Simulation summary

trigonal CMo₂ [P-3m1]; WC; density of states within about 0.2 eV of the Fermi level 0.477 states/eV per atom; mean Fermi velocity 6.341 10⁵ m/s
hexagonal CaIrP (calcium iridium phosphide) [P-6m2]; WC; density of states within about 0.2 eV of the Fermi level 0.658 states/eV per atom; mean Fermi velocity 5.117 10⁵ m/s
Ga3SbTe2 [P-3m1]; hybrid DFT (HSE06); density of states within about 0.2 eV of the Fermi level 0.263 states/eV per atom
cubic SrAlO₃ (strontium aluminum oxide) [Pm-3m], shear strain of +1.5% between the [110] and [001] directions; revTPSS; density of states within about 0.2 eV of the Fermi level 0.725 states/eV per atom; energy relative to the unstrained cell 0.572 meV/atom; shear stress 1.121 GPa
AgMgSn [I4mm]; PBEsol+SOC (remark: doubtful); density of states within about 0.2 eV of the Fermi level 0.366 states/eV per atom; mean Fermi velocity 10.29 10⁵ m/s
Os2B3 [P63/mmc]; DFT-LDA; density of states within about 0.2 eV of the Fermi level 0.182 states/eV per atom
hexagonal intermetallic MgTi [P-6m2]; DFT (PBEsol); density of states within about 0.2 eV of the Fermi level 0.775 states/eV per atom; Drude plasma energy (mean over directions) 3.059 eV; Drude plasma energy (in the basal plane) 3.689 eV; Drude plasma energy (along c) 0.924 eV; resistivity times mean free path, ρλ (mean over directions) 20.70 10⁻¹⁶ Ω m²; resistivity times mean free path, ρλ (in the basal plane) 14.34 10⁻¹⁶ Ω m²
tetragonal intermetallic Ti₅Ni₃ [P4/mmm]; HISS; density of states within about 0.2 eV of the Fermi level 0.524 states/eV per atom
rhombohedral intermetallic TaNbCo₃Ag [R3m]; DFT (r2SCAN); density of states within about 0.2 eV of the Fermi level 1.073 states/eV per atom
AgCuAl2 [I-4m2], on the lattice of AgCuZn2; DFT (r2SCAN); density of states within about 0.2 eV of the Fermi level 0.330 states/eV per atom; mean Fermi velocity 9.175 10⁵ m/s; Drude plasma energy (mean over directions) 7.732 eV; Drude plasma energy (in the basal plane) 8.063 eV; Drude plasma energy (along c) 7.025 eV; resistivity times mean free path, ρλ (mean over directions) 8.765 10⁻¹⁶ Ω m²
tetragonal intermetallic Y₃AuCu₂ [P4/mmm]; optB88-vdW; density of states within about 0.2 eV of the Fermi level 0.599 states/eV per atom
Cu3PSe4 [P-43m]; TPSS; density of states within about 0.2 eV of the Fermi level 0.356 states/eV per atom
Sr2Au [Pnnm]; MS-PBEl; density of states within about 0.2 eV of the Fermi level 0.604 states/eV per atom
trigonal HfV₂S₄Se₂ [P-3m1], constrained to the TiV₂S₄Se₂ lattice; rVV10; density of states within about 0.2 eV of the Fermi level 0.360 states/eV per atom; spin polarisation near the Fermi level 21.23 %; largest spin moment on one atom 0.906 μB
tetragonal Hf₃Se₂ (hafnium selenide) [I4/mmm], +1.5% axial strain along [110] at fixed cross-section; rVV10; density of states within about 0.2 eV of the Fermi level 0.340 states/eV per atom; energy relative to the unstrained cell 3.738 meV/atom; uniaxial stress, positive in tension 3.411 GPa
tetragonal intermetallic TiAu₄Al₃ [P4/mmm]; r²SCAN+SOC; density of states within about 0.2 eV of the Fermi level 0.311 states/eV per atom
LiRh2Sn [Fm-3m]; DFT (PBEsol); density of states within about 0.2 eV of the Fermi level 0.303 states/eV per atom; mean Fermi velocity 7.410 10⁵ m/s
tetragonal intermetallic MgRuGa [I4mm]; rMGGAC; density of states within about 0.2 eV of the Fermi level 0.402 states/eV per atom; mean Fermi velocity 4.911 10⁵ m/s
rhombohedral intermetallic Mo₂Cr₃Fe [R-3m]; MS-B86bl; density of states within about 0.2 eV of the Fermi level 1.324 states/eV per atom
ZrV2Ga4 [I4/mmm]; SG4; density of states within about 0.2 eV of the Fermi level 0.356 states/eV per atom
orthorhombic intermetallic TiTaAgAl [Pmmm], constrained to the TiTaRuAl lattice; DFT (r2SCAN); density of states within about 0.2 eV of the Fermi level 0.887 states/eV per atom; mean Fermi velocity 4.218 10⁵ m/s; Drude plasma energy (mean over directions) 5.849 eV; resistivity times mean free path, ρλ (mean over directions) 7.101 10⁻¹⁶ Ω m²
hexagonal WMoVC₃ (tungsten molybdenum vanadium carbide) [P-6]; vdW-DF3-opt2; density of states within about 0.2 eV of the Fermi level 0.484 states/eV per atom
L12 CrNi₃ [Pm-3m]; hybrid DFT (HSE06) (remark: doubtful: the cell isn't fully relaxed); density of states within about 0.2 eV of the Fermi level 0.392 states/eV per atom; spin polarisation near the Fermi level 75.92 %; largest spin moment on one atom 3.610 μB
cubic intermetallic CaLaCdCu [F-43m]; DFT (r2SCAN); density of states within about 0.2 eV of the Fermi level 0.732 states/eV per atom; mean Fermi velocity 4.113 10⁵ m/s; shear modulus (Hill average) 20.36 GPa; Young's modulus (Hill average) 53.27 GPa; elastic constant C11 69.53 GPa; elastic constant C12 34.79 GPa